Calculated properties

monoclinic Cs$_{3}$LaNd$_{2}$Se$_{6}$ (space group C2/m, #12); r2SCAN+rVV10; formation energy: -2.05 eV/atom
monoclinic AuSb$_{5}$ (space group C2/m, #12); r2SCAN+rVV10; elastic constant (C46): -0.6 GPa